PET-OMat-S (machine-learned potential) gives orthorhombic AgPbAlAs2 (Pmmm) a Voigt–Reuss–Hill shear modulus of 5.78 GPa and a Young's modulus (Voigt–Reuss–Hill average) of 16.58 GPa.
PET-OMAD-S (machine-learned potential) predicts that rhombohedral Ta5Nb3C8 (R3m) has a Voigt–Reuss–Hill shear modulus of 146.8 GPa, a Young's modulus (Voigt–Reuss–Hill average) of 377.3 GPa, a single-crystal elastic constant C11 of 480.0 GPa, a single-crystal elastic constant C12 of 177.9 GPa, a single-crystal elastic constant C13 of 222.2 GPa and a single-crystal elastic constant C33 of 430.1 GPa.
PET-OMat-S (machine-learned potential) predicts that monoclinic GaAlSb2 (P2/m) has a Voigt–Reuss–Hill shear modulus of 24.94 GPa, a Young's modulus (Voigt–Reuss–Hill average) of 62.71 GPa, a Poisson's ratio (Voigt–Reuss–Hill average) of 0.257, a Vickers hardness (empirical model) of 3.766 GPa, a longitudinal acoustic velocity (polycrystalline average) of 4.068 km s⁻¹ and a polycrystalline shear wave velocity of 2.326 km s⁻¹. Measurements on Al0.5Ga0.5Sb (alloy, F-43m) find a Knoop hardness of 335 kgf/mm², or 3.29 GPa (polycrystal).
PET-OMAD-S (machine-learned potential) predicts that Pt6GaPb (P4/mmm) has a Voigt–Reuss–Hill shear modulus of 51.79 GPa, a Young's modulus (Voigt–Reuss–Hill average) of 142.7 GPa, a single-crystal elastic constant C11 of 244.8 GPa, a single-crystal elastic constant C12 of 177.5 GPa, a single-crystal elastic constant C13 of 162.1 GPa and a single-crystal elastic constant C33 of 251.5 GPa.
PET-OMat-S (machine-learned potential) predicts that monoclinic Na5YSe2S2 (P21) has a Voigt–Reuss–Hill shear modulus of 8.87 GPa and a Young's modulus (Voigt–Reuss–Hill average) of 23.41 GPa.
PET-OMat-S (machine-learned potential) gives trigonal HgZnS2 (P3m1) a Voigt–Reuss–Hill shear modulus of 23.68 GPa, a Young's modulus (Voigt–Reuss–Hill average) of 62.51 GPa, a single-crystal elastic constant C11 of 84.44 GPa, a single-crystal elastic constant C12 of 42.12 GPa, a single-crystal elastic constant C13 of 39.14 GPa and a single-crystal elastic constant C33 of 113.6 GPa.
SevenNet-0 (machine-learned potential) predicts that hexagonal Co2CO (P-6m2) has a Voigt–Reuss–Hill shear modulus of 34.73 GPa, a Young's modulus (Voigt–Reuss–Hill average) of 100.7 GPa, a single-crystal elastic constant C11 of 510.5 GPa, a single-crystal elastic constant C12 of 426.8 GPa, a single-crystal elastic constant C13 of 236.3 GPa and a single-crystal elastic constant C33 of 349.4 GPa.
MACE-MPA-0 (machine-learned potential) gives tetragonal SrZrPd4Al4 (P4mm) a Voigt–Reuss–Hill shear modulus of 22.52 GPa, a Young's modulus (Voigt–Reuss–Hill average) of 62.46 GPa, a single-crystal elastic constant C11 of 119.1 GPa, a single-crystal elastic constant C12 of 65.44 GPa, a single-crystal elastic constant C13 of 86.74 GPa and a single-crystal elastic constant C33 of 118.0 GPa.
DFT (PBE) gives SnSiO4 (F-43m) a Voigt–Reuss–Hill shear modulus of 22.23 GPa, a Young's modulus (Voigt–Reuss–Hill average) of 62.27 GPa, a single-crystal elastic constant C11 of 118.8 GPa, a single-crystal elastic constant C12 of 96.69 GPa, a single-crystal elastic constant C44 of 35.39 GPa and a Poisson's ratio (Voigt–Reuss–Hill average) of 0.400.
PET-OMat-S (machine-learned potential) gives Co5Mo3 (R32) a Voigt–Reuss–Hill shear modulus of 62.02 GPa, a Young's modulus (Voigt–Reuss–Hill average) of 169.8 GPa, a single-crystal elastic constant C11 of 308.3 GPa, a single-crystal elastic constant C12 of 141.7 GPa, a single-crystal elastic constant C13 of 196.2 GPa and a single-crystal elastic constant C33 of 257.9 GPa.
MACE-MPA-0 (machine-learned potential) predicts that monoclinic FeCrB7C (Pm) has a Voigt–Reuss–Hill shear modulus of 171.1 GPa and a Young's modulus (Voigt–Reuss–Hill average) of 416.7 GPa.
PET-OMat-S (machine-learned potential) predicts that tetragonal InBN2 (P-4m2) has a Voigt–Reuss–Hill shear modulus of 104.9 GPa, a Young's modulus (Voigt–Reuss–Hill average) of 267.6 GPa, a single-crystal elastic constant C11 of 350.9 GPa, a single-crystal elastic constant C12 of 76.82 GPa, a single-crystal elastic constant C13 of 139.8 GPa and a single-crystal elastic constant C33 of 387.6 GPa.